First-principles data

When Li2MgAu in F-43m is calculated with r²SCAN, the formation energy per atom is -0.43 eV per atom.
We ran PBEsol, Reuss's bound at 300 K on KSbB$_2$O$_6$ in Cc and found that its PBEsol Reuss bulk modulus K$_R$ at 300 K is 53.1 GPa.
We ran r²SCAN on LuAgGa in P$\bar{6}$2m and found that its cell volume per atom is 19.8 Å^3/atom.
When PbFeF$_7$ in Cmcm is calculated with r²SCAN+U, the cell volume per atom is 14.2 Å^3/atom.